Compound, Symmetry, System, Theory, Remark, Result
gaseous As(tBu)Cl2, -, name: (tert-butyl)dichloroarsine, ωB97M-V//ωB97X-D3(BJ), -, As 4p character of the orbital vacated on vertical ionization 36 %; Cl 3p character of the orbital vacated on vertical ionization 25 %; C 2p character of the orbital vacated on vertical ionization 24 %; As 4s character of the orbital vacated on vertical ionization 7 %; H 1s character of the orbital vacated on vertical ionization 6 %; RMS radius of the orbital vacated by vertical ionization 2.1 Å
first transition state in the aqueous oxidation of the Si-Si bond of SiH(GeH3)2-SiH3 (a cluster model of SiGe) by HO2⁻, -, "3 further explicit waters, etchant at 1 mol/L, multistep oxidation; at this point: Si-O forms", ωB97M-V/SMD//B3LYP-D4, -, WBI of the Si–Si bond to the leaving group 0.99; IAO atomic charge at the Si centre 0.10 e; IAO partial charge of the leaving silicon atom 0.45 e
3R-MoS2, R3m, interstitial Co, r2SCAN+rVV10 with HSE06 band edges, a lower state may be missing, maximum stable charge state 1 e; lowest stable charge state q -1 e
clean (0001) facet of Ru, -, "reaction [C5H6O2]H* + Ru(EtCp)(dmpd) → [C5H6O2]Ru(EtCp)* + Hdmpd (Ru(EtCp)(dmpd) = (2,4-dimethylpentadienyl)(ethylcyclopentadienyl)ruthenium) at a full inhibitor layer of acetylacetone (enol) (bound by Hacac → C5H7O2* + ½ H2; 2.5 per nm²), 1.57 nm² cell", rev-vdW-DF2//r2SCAN+rVV10, not checked against measurements, "reaction energy before product desorption, relative to the separated reactants 0.09 eV; overall energy change of reaction from isolated reactants to isolated products 0.85 eV"
O on Te's site beside a vacancy of Te across the layer in free-standing monolayer 2H-MoTe2, -, -, rev-vdW-DF2, not checked against measurements, "defect formation energy in the neutral charge state, with chemical potentials set by O2 gas and solid Te -0.06 eV"
"GaN:Be (P63mc, [Be] = 1.2×10²¹ cm⁻³, 2.78% of Ga sites)", -, "periodic array of neutral dopants, at the undoped r2SCAN lattice, no spin-orbit coupling", HSE06 on r2SCAN geometries, this method missed its lab check, doping-induced increase in optical bandgap 0.236 eV; hole conductivity effective mass 1.28 m₀; bare plasma frequency ω_p 1.15 eV
"hydroxylated monoclinic ZrO2(-111), with 4.5 bridging OH per nm²", -, "reaction O-H* + Hf(NMe2)4 → O-Hf(NMe2)3* + HNMe2 (Hf(NMe2)4 = tetrakis(dimethylamido)hafnium) at a full inhibitor layer of butanal (bound by butanal + H* → C4H9O*; 3.0 per nm²), 1.33 nm² cell, gas at 10 Pa", transition-state theory on optB88-vdW//r2SCAN+rVV10, not checked against measurements; an unconfirmed saddle; with estimated vibrations, "common logarithm of the forward reaction rate coefficient (per second, from the adsorbed state) at 250 °C -2.8"
gaseous Ir(EtCp)(cod), -, "name: (1,5-cyclooctadiene)(ethylcyclopentadienyl)iridium", ωB97X-D3(BJ), -, shortest central atom–ligand distance d(Ir–C) 2.092 Å; longest center-to-ligand Ir–C distance 2.287 Å; EtCp-Ir-cod angle 179 degrees
isolated slab with 6 metal-atom layers built from bulk ferroelectric Pca21 Hf0.5Zr0.5O2 in the (001) orientation, -, "polar axis c, Hf and Zr in alternate planes, with 1 HF taken up on each face per 26 Å² cell, faces named by its polarization as cut", HSE06 on r2SCAN+rVV10 geometries, not checked against measurements, energy of the parent bulk crystal relative to the bulk monoclinic (P21/c) phase 67.1 meV per cation
HEtCp molecule adsorbed on the (211) surface of rhodium, -, EtCpH: 1-ethylcyclopentadiene, RPBE//rev-vdW-DF2, the same calculation in rev-vdW-DF2 missed its lab check, "adsorption energy, with more negative values meaning stronger binding -1.29 eV; formation energy w.r.t. CH4(g) + H2(g) 6.65 eV"
the gas-phase reaction SeCl(NHMe) → SeCl + NHMe, -, -, ωB97M-V//PBE0-D3(BJ), not checked against measurements, "bond dissociation enthalpy at 298 K 242.5 kJ/mol; ΔG (298 K, 1 bar) 196 kJ/mol; ΔG (500 K, 1 bar) 164 kJ/mol; ΔG (700 K, 1 bar) 132 kJ/mol"
"isolated Au atom on defective free-standing ML 1H-MoSe2 (one V_Se, upper Se sublayer)", -, where it lands from below, r2SCAN+rVV10, this method missed its lab check, "vertical displacement from the sheet midplane, upward positive -3.73 Å"
α-cristobalite SiO2(101) with 4.9 Q³ silanols/nm², -, "N atom (in C10H18HfNO; bonded to 2 C and Hf) of the adsorbed product of the step O-Hf(C5H5)(NMe2)2* + iPrOH → O-Hf(C5H5)(NMe2)(OiPr)* + HNMe2 (earlier: HfCp(NMe2)3 binds at O-H and loses NMe2 as HNMe2), coverage 0.61 per nm²", PBEsol ΔSCF on r2SCAN+rVV10 geometries, not checked against measurements; the product may have lower forms, N 1s BE shift with respect to N attached to 2 C and one Hf in the free CpHf(NMe2)3 molecule 0.16 eV
clean TiN(100) surface, -, "reaction Ru(PhEt)(Et-chd) → Ru(PhEt)* + Et-chd* (Ru(PhEt)(Et-chd) = (1-ethyl-1,4-cyclohexadiene)(ethylbenzene)ruthenium) at a full inhibitor layer of bis(dimethylamino)dimethylsilane (bound by SiMe2(NMe2)2 → SiC4H12N* + C2H6N*; 1.1 per nm²), 1.78 nm² cell", rev-vdW-DF2//r2SCAN+rVV10, "not checked against measurements; a spectator ligand has slipped on or left its metal; a structure isn't fully relaxed; from a constrained structure, not a true saddle", "ΔE_TS (vs. separated reactants) 2.25 eV; inhibitor-induced shift in transition-state energy (inhibited minus uninhibited surface, each at its best site) 1.86 eV"
"Be/O co-substituted wurtzite AlN (4.17% of cation sites Be, 4.17% of anion sites O)", -, "stress-free, one quasi-random Al46Be2N46O2 cell", r2SCAN+rVV10, -, stiffened longitudinal acoustic velocity along c 11.20 km/s
electron-induced loss of a singly charged oxygen cation from gas-phase GeO2 leaving neutral GeO and 2 free electrons, -, -, PBE0-D3(BJ)//ωB97X-D3(BJ), not checked against measurements, thermodynamic threshold (T = 0 K) 16.74 eV
aqueous cleavage of the Si-O bond of Si(OH)3-OAl(OH)3⁻ (a cluster model of a silicate of Al) by H3PO4, -, "3 further explicit waters, etchant at 1 mol/L, associative path", ωB97M-V/C-PCM//B3LYP-D4, "this method missed its lab check; the change with temperature is unreliable; the metal has fewer neighbors than in many solids, so may react far more easily than its film; the metal may hold too few waters; forms with a further bridge, which can be much lower, were left out", per-bond log10 TST rate (rate in s⁻¹) for 1 M etchant at T = 80 °C 1.3; per-bond log10 TST rate (rate in s⁻¹) for 1 M etchant at T = 160 °C 3.0
Co_6/GaN(10-10) (clean surface), -, "lowest form found, unreacted with the surface", rev-vdW-DF2, the same calculation in r2SCAN+rVV10 missed its lab check, "cluster binding energy per atom vs. separated adatoms on the surface (positive = bound) 1.24 eV; binding energy of one atom to the rest of the adsorbed cluster, relative to an isolated adatom (positive if bound) 1.44 eV; energy per metal atom referenced to the bulk phase of the metal 1.38 eV; E_b/n relative to isolated gas-phase atoms (positive = bound) 3.79 eV; dissociation energy into adsorbed 4-atom and 2-atom clusters 1.23 eV; dissociation energy into adsorbed 3-atom and 3-atom clusters 1.10 eV"
gas-phase reaction MgCpMe → MgCp + Me, -, -, CCSD(T)//PBE0-D3(BJ), not checked against measurements, bond dissociation enthalpy at 298 K 270.1 kJ/mol
bare (010) face of beta-Ga2O3, -, "surface O atom (bonded to Ga, and to Hf of the adsorbate; 0.8 Å above the adsorbate-free surface's top heavy atom) beside the adsorbed product of the step HfCl4 → HfCl3* + Cl*, coverage 0.73 per nm²", PBEsol ΔSCF on r2SCAN+rVV10 geometries, "its lab check passed, but had no case like this; the surface is metastable, as it has a lower form; the product may have lower forms", O 1s XPS peak position on a binding-energy scale zeroed at the adsorbate-free surface's vacuum level and calibrated with one measured line 536.50 eV; XPS chemical shift of O 1s from the substrate component 0.08 eV
substitutional copper defect (Cu_In) near the interface of bixbyite In2O3(001) capped with amorphous Al2O3, -, 3.7 Å into the bixbyite In2O3 from interface 1, r2SCAN, one site in one model; the same calculation in HSE06 missed its lab check, (0/-1) charge-transition level measured from the valence-band top of bixbyite In2O3 1.34 eV
Si-terminated bare CoSi2(111) surface (outermost trilayer Si-Co-Si), -, "C atom (in CH3; bonded to 3 H, and to Si of the surface) of reacted AlMe2Cl (split into CH3AlCl (on Co and Si) and CH3 (on Si)), coverage 0.91 per nm²", r2SCAN+rVV10, other products may be lower, internuclear distance of the carbon-hydrogen bond 1.09 Å; adsorbate–surface C–Si bond length 1.89 Å; height relative to the topmost heavy atom of the surface before adsorption 1.9 Å
the gas-phase dissociation GeH(OMe) → Ge(OMe) + H, -, -, CCSD(T)//ωB97X-D3(BJ), not checked against measurements, bond dissociation energy at 0 K 2.93 eV
amorphous Al2O3 with 7.2 OH per nm², -, "diethylzinc adsorbed, 1.11 nm² cell", HSE06-D3(BJ)//r2SCAN+rVV10, not checked against measurements; one patch of a glass that a learned potential made; the slab has a lower form, non-dissociative adsorption energy (negative if bound) -1.15 eV